When B6N5P [R3] (-1.2% biaxial strain in the (0001) plane) is calculated with GGA-PBEsol, the strain normal to the (0001) plane is 0.203 %.
We ran GGA-PBEsol on ZrSiO4 [P6_3mc, No. 186] (+2% biaxial strain in the (0001) plane) and found that its strain normal to the (0001) plane is -2.557 %.
We ran GGA-PBEsol on the Ir-Co compound IrCo [R-3m, No. 166] (+0.5% biaxial strain in the (0001) plane) and found that its strain normal to the (0001) plane is -0.244 %.
When BiNa2SbO6 [R3, No. 146] (+1% biaxial strain in the (0001) plane) is calculated with GGA-PBE, the strain normal to the (0001) plane is -0.558 %.